We ran DFT (r2SCAN) on CuScS2 (I-42d) (remark: without LO-TO splitting) and found that its top optical phonon is 364 cm⁻¹. We ran DFT-PBEsol on RhInO4 (P2_1/c) (remark: without LO-TO splitting) and found that its top optical phonon is 687 cm⁻¹. We ran PET-OMat-S (machine-learned potential) on LiCuGa2Se4 (I-42m) (on the lattice of LiCuAl2Se4) (remark: without LO-TO splitting) and found that its top optical phonon is 377 cm⁻¹. When Nb3CuAu2Zn6 (Cmmm) (uniaxial strain ε = -1.2% along [010]) is calculated with DFT (r2SCAN) (remark: without LO-TO splitting), the top optical phonon is 237 cm⁻¹.